{"formula": "FePtB", "sg": "Ima2", "case": "constrained to the FeNiB lattice", "xc": "DFT (LDA)", "density of states N(E) averaged over approximately E_F ± 0.2 eV [states/eV per atom]": 0.778, "spin polarization P close to the Fermi level [%]": -34.70, "largest atomic spin magnetic moment [μB]": 1.294}
{"formula": "RuFe", "sg": "Cmmm", "case": "under an applied pressure of 4 GPa", "xc": "DFT-PBE", "density of states N(E) averaged over approximately E_F ± 0.2 eV [states/eV per atom]": 1.300, "avg. Fermi velocity v_F [10⁵ m/s]": 3.726, "spin polarization P close to the Fermi level [%]": 1.42, "largest atomic spin magnetic moment [μB]": 2.588}
{"formula": "FeCo6Pt", "sg": "P4/mmm", "case": "biaxially strained by +1.5% in the (110) plane", "xc": "revPBE", "density of states N(E) averaged over approximately E_F ± 0.2 eV [states/eV per atom]": 1.136, "spin polarization P close to the Fermi level [%]": -69.22, "largest atomic spin magnetic moment [μB]": 2.549}
{"formula": "Hf2CO", "sg": "R-3m", "xc": "DFT (LDA)", "density of states N(E) averaged over approximately E_F ± 0.2 eV [states/eV per atom]": 0.262, "avg. Fermi velocity v_F [10⁵ m/s]": 7.499}
{"formula": "cubic TiH2", "xc": "DFT-r2SCAN", "remark": "doubtful: the average over energy may be far from the value at the Fermi level itself, and can even change the other way", "density of states N(E) averaged over approximately E_F ± 0.2 eV [states/eV per atom]": 0.556}
{"formula": "ordered Ge0.125Si0.875", "sg": "R3", "case": "biaxially strained by +1.6% in the (0001) plane", "xc": "DFT-r2SCAN", "remark": "doubtful", "density of states N(E) averaged over approximately E_F ± 0.2 eV [states/eV per atom]": 0.051}
{"formula": "AuTe2I", "sg": "Pmma", "case": "biaxially strained by +2.4% in the (001) plane", "xc": "SCAN", "remark": "doubtful", "density of states N(E) averaged over approximately E_F ± 0.2 eV [states/eV per atom]": 0.094}
{"formula": "InAgTe2", "sg": "P-42_1m", "xc": "DFT-r2SCAN", "remark": "doubtful", "density of states N(E) averaged over approximately E_F ± 0.2 eV [states/eV per atom]": 0.155}
{"formula": "Ta2WMo2", "sg": "C2/m", "case": "+1.5% biaxial strain in the (001) plane", "xc": "DFT-r2SCAN", "density of states N(E) averaged over approximately E_F ± 0.2 eV [states/eV per atom]": 0.478}
{"formula": "TiTaN2", "sg": "P3m1", "xc": "DFT-PBEsol", "density of states N(E) averaged over approximately E_F ± 0.2 eV [states/eV per atom]": 0.703, "avg. Fermi velocity v_F [10⁵ m/s]": 2.791}
{"formula": "TaMoPt2", "sg": "Pmm2", "xc": "DFT-r2SCAN", "density of states N(E) averaged over approximately E_F ± 0.2 eV [states/eV per atom]": 0.440, "avg. Fermi velocity v_F [10⁵ m/s]": 5.506}
{"formula": "hexagonal close-packed Ru", "xc": "WC", "density of states N(E) averaged over approximately E_F ± 0.2 eV [states/eV per atom]": 0.811}
{"formula": "CoCuSi2", "sg": "Pmn2_1", "case": "biaxially strained by -0.75% in the (100) plane", "xc": "DFT-PBE", "density of states N(E) averaged over approximately E_F ± 0.2 eV [states/eV per atom]": 0.369, "elastic strain energy [meV atom⁻¹]": 0.780}
{"formula": "ordered Ga0.75In0.25N", "sg": "I4/mmm", "xc": "DFT-PBEsol", "remark": "doubtful", "density of states N(E) averaged over approximately E_F ± 0.2 eV [states/eV per atom]": 0.031}
{"formula": "CoRhAl", "sg": "P3m1", "xc": "DFT-PBEsol", "density of states N(E) averaged over approximately E_F ± 0.2 eV [states/eV per atom]": 0.879, "avg. Fermi velocity v_F [10⁵ m/s]": 2.990, "spin polarization P close to the Fermi level [%]": -38.54}
{"formula": "Si4GeC2Sn", "sg": "Pm", "case": "+1.5% biaxial strain in the (100) plane", "xc": "optB88-vdW", "density of states N(E) averaged over approximately E_F ± 0.2 eV [states/eV per atom]": 0.166, "elastic strain energy [meV atom⁻¹]": 4.867, "mean biaxial stress (tension positive) [GPa]": 3.012}
{"formula": "W2MoCo", "sg": "Fm-3m", "xc": "DFT-PBEsol", "density of states N(E) averaged over approximately E_F ± 0.2 eV [states/eV per atom]": 0.993, "spin polarization P close to the Fermi level [%]": -19.88, "largest atomic spin magnetic moment [μB]": 1.122}
{"formula": "ordered Ta0.5Nb0.5As", "sg": "R-3m", "xc": "DFT (LDA)", "density of states N(E) averaged over approximately E_F ± 0.2 eV [states/eV per atom]": 0.881, "avg. Fermi velocity v_F [10⁵ m/s]": 4.827}
{"formula": "TiCrC2", "sg": "R-3m", "case": "-1.2% uniaxial strain parallel to [0001]", "xc": "DFT-PBE", "density of states N(E) averaged over approximately E_F ± 0.2 eV [states/eV per atom]": 0.547, "avg. Fermi velocity v_F [10⁵ m/s]": 2.664, "elastic strain energy [meV atom⁻¹]": 1.994, "σ (uniaxial, tension positive) [GPa]": -5.597}
{"formula": "HfTa2NbC4", "sg": "Cmmm", "xc": "DFT-PBE", "density of states N(E) averaged over approximately E_F ± 0.2 eV [states/eV per atom]": 0.316}
{"formula": "AlB2-type VB2", "sg": "P6/mmm", "case": "at 16 GPa", "xc": "MS2", "density of states N(E) averaged over approximately E_F ± 0.2 eV [states/eV per atom]": 0.364, "avg. Fermi velocity v_F [10⁵ m/s]": 5.309}
{"formula": "MoP", "sg": "P-6m2", "case": "[1-100], [11-20] shear strain component = +1.12%", "xc": "LAK", "density of states N(E) averaged over approximately E_F ± 0.2 eV [states/eV per atom]": 0.373, "avg. Fermi velocity v_F [10⁵ m/s]": 6.296, "elastic strain energy [meV atom⁻¹]": 0.691, "shear stress [GPa]": 1.353}
{"formula": "NbSF2", "sg": "P4/mmm", "case": "biaxially strained by -4.5% in the (001) plane", "xc": "MS2", "density of states N(E) averaged over approximately E_F ± 0.2 eV [states/eV per atom]": 0.385, "avg. Fermi velocity v_F [10⁵ m/s]": 5.733, "elastic strain energy [meV atom⁻¹]": 80.47, "mean biaxial stress (tension positive) [GPa]": -16.43}
{"formula": "MnHfPTe2", "case": "ultrathin sheet", "xc": "DFT-PBE", "density of states N(E) averaged over approximately E_F ± 0.2 eV [states/eV per atom]": 0.426, "largest atomic spin magnetic moment [μB]": 3.248}